When CeLiKBr6 (No. 163) is calculated with r²SCAN+rVV10, the nearest neighbours (Li–Br) is 2.74 Å, the nearest neighbours (Ce–Br) is 2.79 Å and the nearest neighbours (K–Br) is 3.22 Å.
When In2Ag7Sr3 (No. 166) is calculated with r²SCAN, the nearest neighbours (Ag–Ag) is 2.89 Å, the nearest neighbours (Ag–In) is 2.89 Å, the nearest neighbours (Sr–Ag) is 3.38 Å and the nearest neighbours (Sr–In) is 3.41 Å.
We ran r²SCAN on Pt3IrSc2Si4 (No. 115) and found that its nearest neighbours (Pt–Si) is 2.34 Å, its nearest neighbours (Ir–Si) is 2.43 Å and its nearest neighbours (Sc–Si) is 2.98 Å.
We ran r²SCAN on In6Ir5 (No. 71) and found that its nearest neighbours (Ir–In) is 2.75 Å.
We ran r²SCAN+U on CuCaP2O7 (No. 2) and found that its nearest neighbours (P–O) is 1.50 Å, its nearest neighbours (Cu–O) is 1.96 Å and its nearest neighbours (Ca–O) is 2.25 Å.
We ran r²SCAN on Ni2CaGeP (No. 107) and found that its nearest neighbours (Ni–P) is 2.25 Å, its nearest neighbours (Ni–Ge) is 2.35 Å and its nearest neighbours (Ca–Ni) is 3.06 Å.
We ran r²SCAN on Zn3Ba2Ge5 (No. 72) and found that its nearest neighbours (Zn–Ge) is 2.60 Å and its nearest neighbours (Ba–Ge) is 3.43 Å.
When AgPtRhBa6 (No. 163) is calculated with r²SCAN, the nearest neighbours (Ba–Rh) is 3.06 Å, the nearest neighbours (Ba–Pt) is 3.13 Å and the nearest neighbours (Ba–Ag) is 3.45 Å.
When La2Fe2GeSi (P4mm) is calculated with r²SCAN, the nearest neighbours (Fe–Si) is 2.44 Å, the nearest neighbours (Fe–Ge) is 2.51 Å and the nearest neighbours (La–Fe) is 3.07 Å.
We ran r²SCAN on MgSc4Se5 (I4/m) and found that its nearest neighbours (Mg–Se) is 2.68 Å and its nearest neighbours (Sc–Se) is 2.70 Å.
When SrBaH3Br (No. 156) is calculated with r²SCAN, the nearest neighbours (Sr–H) is 2.44 Å, the nearest neighbours (Ba–H) is 2.53 Å, the nearest neighbours (H–H) is 2.69 Å and the nearest neighbours (Sr–Br) is 3.32 Å.
We ran r²SCAN+rVV10 on UPaCaS6 (No. 163) and found that its nearest neighbours (U–S) is 2.61 Å, its nearest neighbours (Pa–S) is 2.64 Å and its nearest neighbours (Ca–S) is 2.89 Å.